Ag3 Ga1 (Pm3̄m, cubic), under biaxial strain of -0.8% in the (111) plane / PET-OMat-S (machine-learned potential) (remark: without LO-TO splitting) / ω_max(Γ): 157 cm^-1
Hf1 Pt1 Se6 Sn1 (Cm, monoclinic) / rVV10 / formation energy: -0.62 eV per atom
Ge1 Ni1 Pd1 (P4/nmm, tetragonal), uniaxial ε_[110] = +1.5%, ε⊥ = 0 / HSE06 (remark: without LO-TO splitting) / ω_max(Γ): 295 cm^-1
Bi2 Cs1 Mg2 Rb1 (P4mm, tetragonal) / PBEsol / Debye temperature from elastic constants: 145.5 K